amorphous oxide with a metal composition of In:Ga:Zn = 2:1:3, 24 In atoms, defect-free, melt-quenched sample 6; r2SCAN with semicore states (remark: such values missed their lab check, which had only other elements; a learned potential made the glass); mean size of the quadrupole coupling C_Q of ¹¹⁵In (over all) 224 MHz; mean size of the quadrupole coupling C_Q of ¹¹⁵In (over the 7 bonded to 5 O) 244 MHz; mean size of the quadrupole coupling C_Q of ¹¹⁵In (over the 16 bonded to 6 O) 205 MHz
amorphous indium zinc oxide with an atomic In:Zn ratio of 1:2, defects: none; r2SCAN with semicore states (remark: such values missed their lab check, which had only other elements; a learned potential made the glass); mean size of the quadrupole coupling C_Q of ¹¹⁵In (mean over 7 quenched samples) 206 MHz; mean size of the quadrupole coupling C_Q of ¹¹⁵In (lowest of 7 quenched samples) 190 MHz; mean size of the quadrupole coupling C_Q of ¹¹⁵In (highest of 7 quenched samples) 227 MHz; scatter (1σ) of the mean size of the quadrupole coupling C_Q of ¹¹⁵In (over 7 quenched samples) 14 MHz
amorphous indium zinc oxide with an atomic In:Zn ratio of 1:1, defects: none; r2SCAN with semicore states (remark: such values missed their lab check, which had only other elements; a learned potential made the glass); mean size of the quadrupole coupling C_Q of ¹¹⁵In (mean over 7 quenched samples) 215 MHz; mean size of the quadrupole coupling C_Q of ¹¹⁵In (lowest of 7 quenched samples) 193 MHz; mean size of the quadrupole coupling C_Q of ¹¹⁵In (highest of 7 quenched samples) 224 MHz; scatter (1σ) of the mean size of the quadrupole coupling C_Q of ¹¹⁵In (over 7 quenched samples) 11 MHz
amorphous In-Zn oxide (In:Zn = 2:1), 48 In atoms, defect-free, quenched sample 3; LAK on r2SCAN geometries (remark: such values missed their lab check, which had only other elements; a learned potential made the glass); mean size of the quadrupole coupling C_Q of ¹¹⁵In (over all) 199 MHz; mean size of the quadrupole coupling C_Q of ¹¹⁵In (over the 23 bonded to 5 O) 224 MHz; mean size of the quadrupole coupling C_Q of ¹¹⁵In (over the 24 bonded to 6 O) 170 MHz
amorphous indium gallium oxide with an atomic In:Ga ratio of 1:2, defects: none; LAK on r2SCAN geometries (remark: such values missed their lab check, which had only other elements; a learned potential made the glass); mean size of the quadrupole coupling C_Q of ¹¹⁵In (mean over 8 quenched samples) 218 MHz; mean size of the quadrupole coupling C_Q of ¹¹⁵In (lowest of 8 quenched samples) 203 MHz; mean size of the quadrupole coupling C_Q of ¹¹⁵In (highest of 8 quenched samples) 238 MHz; scatter (1σ) of the mean size of the quadrupole coupling C_Q of ¹¹⁵In (over 8 quenched samples) 12 MHz